At the DFT-HSE06 level, the (110) face of gallium vanadate (GaVO₄) (Cmcm) (slab thickness = 13.8 Å) shows an ionization energy of 5.02 eV.
At the DFT-r2SCAN level, KYRuH₆ (F4̄3m) shows an a-axis lattice constant of 7.286 Å.
According to DFT-HSE06, the (100) face of ScPd₂Cu (I4/mmm) (slab thickness = 6.0 Å) has a calculated energy gap of 0.00 eV.
At the OFR2 level, Mg₂YAg (Cmcm) shows an electronic density of states near the Fermi level (within about 0.4 eV) of 0.633 states/eV per atom.
According to DFT-r2SCAN, the (100) surface of AcZnAsO (P4/nmm) (6.2 Å film) has a calculated energy gap of 0.83 eV.
At the DFT-PBEsol level, the neutral point defect Si_Sn (site 1 of 3) in Sn₃Si₅ (Pmm2) (32-atom simulation cell) shows a calculated occupied-unoccupied gap of 0.000 eV.
At the GAM level, the neutral point defect v_F (site 1 of 3) in Rb₃RhF₆ (P1̄) (30-atom simulation cell) shows a calculated maximum gap around the Fermi energy of 1.006 eV and a calculated occupied-unoccupied gap of 1.006 eV.
According to DFT-r2SCAN, SrPd₂InSi (P4/nmm) has a V/N of 20.6 Å³/atom.
At the GAM level, a thin film exposing the (001) face of La₃Ag₂Al₄ (thickness ≈ 8 Å, indices referred to the ordered cell, In substituted for the outermost Al) shows an electron work function of 3.31 eV.
According to DD-r2SCANH, the neutral point defect Cuᵢ in CsRhSe₂ (R3m) (28-atom simulation cell) has a calculated maximum gap around the Fermi energy of 1.002 eV, a net spin magnetization integrated over the cell of 1 Bohr magnetons and a largest single-site spin moment (m_max) of 0.155 Bohr magnetons.
According to N12, Ti₂Br₃ClI₂ (Pm) (remark: doubtful: it includes the strain energy of another functional's geometry) has a formation energy of -1.11 eV/atom.
According to GAM, the point defect Nb_Ca in fluorite calcium fluoride (1-in-8 replacement) has a substitution energy of 7.29 eV.
At the DFT-HSE06 level, Hg₂ZnTe₃ (Cc) shows a calculated energy gap of 0.58 eV.
At the DFT-HSE06 level, the neutral point defect Cᵢ in EuGe2-type barium disilicide (27-atom supercell, Si-rich conditions) (remark: doubtful: it includes the strain energy of another functional's geometry) shows an energy of formation of 2.62 eV.
At the DFT-r2SCAN level, the point defect Li_Mg in Ba₂MgIrO₆ (Fm3̄m) (1-in-4 replacement) (remark: not the ground state; doubtful: the cells may be in different spin or electronic states, so their differences needn't come from the stated change) shows a net spin magnetization integrated over the cell of 8.266 Bohr magnetons.
According to DFT-PBEsol, EuAuAs (P6₃/mmc) (remark: doubtful) has an electronic density of states near the Fermi level (within about 0.2 eV) of 1.135 states/eV per atom.
According to BEEF-vdW, Sb substituting for Bi in Au4In7Bi (P-43m) (1 in 4) (remark: doubtful) has an electronic density of states near the Fermi level (within about 0.4 eV) of 0.340 states/eV per atom.
According to DFT-PBEsol, the neutral point defect Y_Zn in Y₂AuZn (P4/mmm) (32-atom simulation cell) has an electronic density of states near the Fermi level (within about 0.4 eV) of 0.906 states/eV per atom.
According to DFT-HSE06, the point defect Ga_Cd (site 3 of 3) in MgCd₆Te₇ (Cm) (1-in-12 replacement) has a substitution energy of 1.32 eV.
According to DFT-PBEsol, the (110) face of Ag₂Al (C2/c) (slab thickness = 8.2 Å) (remark: doubtful: this method may have relaxed the cell to another structure than the given one) has an electronic density of states near the Fermi level (within about 0.2 eV) of 0.266 states/eV per atom.
According to DFT-r2SCAN, a thin film exposing the (100) face of BaCuGe₃ (thickness ≈ 9 Å, indices referred to the ordered cell, Pt substituted for the outermost Cu) (remark: doubtful) has an electronic density of states near the Fermi level (within about 0.2 eV) of 0.341 states/eV per atom.
According to DFT-PBEsol, Co₂CuAl₃ (P4/mmm) has an elastic stiffness constant C33 of 225.8 GPa, an elastic stiffness constant C44 of 135.6 GPa, a Poisson's ratio from the Hill-averaged bulk and shear moduli of 0.252, a vL (polycrystal) of 7.009 km/s, a transverse elastic wave velocity in the polycrystal of 4.037 km/s and a Debye temperature from elastic constants of 586.7 K.
According to WC, the (110) face of Y₃AgZn₂ (P4/mmm) (slab thickness = 7.5 Å) has an electron work function of 2.76 eV.
According to MS-PBEl, the neutral point defect Ta_As (next to 4 As, 4 Ta and 1 V) in TaVSi₂As₂ (P4mm) (24-atom simulation cell) has an electronic density of states near the Fermi level (within about 0.4 eV) of 0.311 states/eV per atom.
At the mBEEF level, the neutral point defect v_In (site 2 of 2) in Ag₁₅In₄Bi (P4/mmm) (40-atom simulation cell) shows an electronic density of states near the Fermi level (within about 0.4 eV) of 0.302 states/eV per atom.
According to DFT-PBEsol, Sc substituting for Hf in HfPtSi (Pnma) (1 in 8) has a substitution energy of -0.15 eV.
According to HISS, the neutral point defect Ti_As (9-fold site) in Zr₃Ti₄As₄ (Immm) (33-atom simulation cell) has an electronic density of states near the Fermi level (within about 0.4 eV) of 0.454 states/eV per atom.
At the HSE03 level, the (100) surface of Ca4Pd2N (I4/mmm) (11.7 Å film) (remark: doubtful: it includes the strain energy of another functional's geometry) shows a γ_surf of 0.62 J/m².
According to HISS, the point defect Ca_Mg in chalcopyrite MgSnSb₂ (1-in-10 replacement) has a calculated maximum gap around the Fermi energy of 1.379 eV and a calculated occupied-unoccupied gap of 1.379 eV.
According to DFT-r2SCAN, the (010) face of TiBi₂ (Fddd) (slab thickness = 10.1 Å) has an electron work function of 4.20 eV.
At the N12 level, Sc₃Mn₂IrSnGe₂ (Amm2) shows an electronic density of states near the Fermi level (within about 0.4 eV) of 0.812 states/eV per atom, a spin polarization around the Fermi energy of -33.86 %, a largest single-site spin moment (m_max) of 2.246 Bohr magnetons and an excess enthalpy over a mechanical mixture of Amm2 Sc₃Mn₂IrGe₃ and Amm2 Sc₃Mn₂IrSn₃ of 39.36 meV/atom.
At the DFT-r2SCAN level, the point defect Ga_B in BSi₂P (I4̄2d) (1-in-10 replacement) shows an a-axis lattice constant of 5.008 Å, a lattice constant c of 9.972 Å, an average bond length at the dopant site (4 nearest neighbors) of 2.302 Å and a relative change in mean atomic volume of 2.826 %.